Simulation summary

We ran MACE-MPA-0 (machine-learned potential) on orthorhombic WVO4 [Cmmm] (remark: doubtful: it relaxed to a cell whose proportions differ from the given one's by over 8%) and found that its bulk modulus is 186 GPa. We ran PET-OMAD-S (machine-learned potential) on tetragonal HfWC2 [P4/mmm] and found that its bulk modulus is 293 GPa. When Ga8Se7S [Pm] is calculated with PET-OMAD-S+D3(BJ) (machine-learned potential), the bulk modulus is 39 GPa. We ran Stillinger-Weber (force field) on Hg4TeSeS2 [Cm] and found that its bulk modulus is 56 GPa. When tetragonal PbCd2F6 [I4/mmm] is calculated with PET-MAD-S 1.6 (machine-learned potential), the bulk modulus is 96 GPa. When hexagonal PbSi2C3 [P6_3mc] is calculated with DFT (r2SCAN), the bulk modulus is 169 GPa. When hexagonal ordered Hg0.5Zn0.5Te [P6_3mc] is calculated with DFT (PBEsol), the bulk modulus is 45 GPa. When β-LiPb is calculated with CHGNet 0.3.0 (machine-learned potential), the bulk modulus is 32 GPa.